First-principles data

LiAg6Cd (P4/mmm); AM05; electronic density of states near the Fermi level (within about 0.2 eV) 0.284 states/eV per atom
ordered TiS1.5Se0.5 (P3m1); PBE+D3(BJ); electronic density of states near the Fermi level (within about 0.2 eV) 0.221 states/eV per atom; VRH shear modulus G 33.95 GPa; polycrystalline Young's modulus (Hill) 81.43 GPa; stiffness matrix element C11 137.8 GPa; stiffness matrix element C12 27.78 GPa; stiffness matrix element C13 14.13 GPa
Mo4CoPtNi2 (P4/mmm); PBEsol; electronic density of states near the Fermi level (within about 0.2 eV) 0.808 states/eV per atom; electron spin polarization in an energy window around E_F 4.19 %; largest single-site spin moment (m_max) 0.759 μ_B
WP (P63/mmc), at 2.5 GPa, started as wurtzite; RPBE; electronic density of states near the Fermi level (within about 0.2 eV) 0.921 states/eV per atom; average band velocity magnitude at E_F 4.320 10⁵ m/s
Li3Cd (Fm-3m), on the lattice of Li3Pt; r2SCAN+SOC; electronic density of states near the Fermi level (within about 0.2 eV) 0.353 states/eV per atom; average band velocity magnitude at E_F 9.037 10⁵ m/s
TiCuBi (P63/mmc); LDA; electronic density of states near the Fermi level (within about 0.2 eV) 1.245 states/eV per atom; electron spin polarization in an energy window around E_F 1.89 %; largest single-site spin moment (m_max) 0.366 μ_B
orthorhombic CrB, -1% uniaxial strain along [010]; r2SCAN; electronic density of states near the Fermi level (within about 0.2 eV) 0.600 states/eV per atom; average band velocity magnitude at E_F 3.633 10⁵ m/s; strain energy 1.458 meV atom⁻¹; stress along the uniaxial loading direction (positive for tension) -5.949 GPa
MoFeSn (P63/mmc), -3% biaxial strain in the (0001) plane, other dimensions held; SCAN; electronic density of states near the Fermi level (within about 0.2 eV) 0.482 states/eV per atom; largest single-site spin moment (m_max) 2.471 μ_B
PtPdSi (P-62m), -1% biaxial strain in the (0001) plane; PBE; electronic density of states near the Fermi level (within about 0.2 eV) 0.194 states/eV per atom; strain energy 1.951 meV atom⁻¹; average in-plane stress (tensile positive) -2.256 GPa
Ni3Cu3Sn2 (R-3m), at 5 GPa; PBE; electronic density of states near the Fermi level (within about 0.2 eV) 0.418 states/eV per atom
ordered Sn0.5Si1.5GeC (Amm2), at 1.5 GPa; SCAN; electronic density of states near the Fermi level (within about 0.2 eV) 0.202 states/eV per atom
diamond cubic Sn, +1.6% uniaxial strain along [001], other dimensions held; PBE; electronic density of states near the Fermi level (within about 0.2 eV) 0.096 states/eV per atom; strain energy 1.514 meV atom⁻¹; stress along the uniaxial loading direction (positive for tension) 0.829 GPa
NbWSe3Te (P3m1); r2SCAN+rVV10; electronic density of states near the Fermi level (within about 0.2 eV) 0.608 states/eV per atom
CuGeO2, 2D slab, on the lattice of CuSnO2; PBEsol (remark: doubtful); electronic density of states near the Fermi level (within about 0.2 eV) 0.236 states/eV per atom
CoCuSn2 (P-6m2), -3% uniaxial strain along [11-20]; PBEsol; electronic density of states near the Fermi level (within about 0.2 eV) 0.766 states/eV per atom
IrPtO4 (P-3m1), +0.8% biaxial strain in the (0001) plane; PBEsol; electronic density of states near the Fermi level (within about 0.2 eV) 0.445 states/eV per atom
TaWTe4, 2D slab; r2SCAN; electronic density of states near the Fermi level (within about 0.2 eV) 0.572 states/eV per atom
ordered ZrS1.5Te0.5 (P3m1); optB88-vdW; electronic density of states near the Fermi level (within about 0.2 eV) 0.444 states/eV per atom
NbW3CrN5 (P3m1), -1.5% biaxial strain in the (0001) plane, other dimensions held; PBEsol; electronic density of states near the Fermi level (within about 0.2 eV) 0.544 states/eV per atom; electron spin polarization in an energy window around E_F 11.76 %
Hf2RuNi (P4/mmm), +1% biaxial strain in the (001) plane; PBEsol; electronic density of states near the Fermi level (within about 0.2 eV) 0.697 states/eV per atom; average in-plane stress (tensile positive) 2.979 GPa
AgCuNiSn (F-43m); PBE; electronic density of states near the Fermi level (within about 0.2 eV) 0.416 states/eV per atom; average band velocity magnitude at E_F 8.016 10⁵ m/s
Ge4C (Imma); GFN1-xTB (tight binding); electronic density of states near the Fermi level (within about 0.2 eV) 0.266 states/eV per atom
NiAg3 (P4/mmm), -1.5% uniaxial strain along [110]; revPBE (remark: doubtful); electronic density of states near the Fermi level (within about 0.2 eV) 0.557 states/eV per atom
BaSrZrNbO6 (F-43m), +1.6% biaxial strain in the (110) plane; TPSS; electronic density of states near the Fermi level (within about 0.2 eV) 0.211 states/eV per atom